| Crystal | Symmetry | Functional | Remark | Formation energy [eV per atom] |
|---|---|---|---|---|
| Ga₂InNAs₂ | Imm2 | AM05 | doubtful: it includes the strain energy of another functional's geometry | -0.08 |
| SnGe₃Si₉C | Cm | PET-OMat-S (machine-learned potential) | - | 0.15 |
| ZnHg₃MgTe₅ | R3m | r²SCAN+D3(BJ) | doubtful: it includes the strain energy of another functional's geometry | -0.40 |
| Ti5VIr6 | Immm | vdW-DF-cx | doubtful: it includes the strain energy of another functional's geometry | -0.86 |
| SrH2F4 | Fddd | DFT (r2SCAN) | - | -2.82 |
| HgBa₂AsP | Cmc2₁ | DFT (PBEsol) | - | -0.91 |
| Ga₅AlPAs₂Sb₃ | Cm | DFT (r2SCAN) | - | -0.32 |
| TlHg | Pm3̄m | optB86b-vdW | doubtful: it includes the strain energy of another functional's geometry | -0.02 |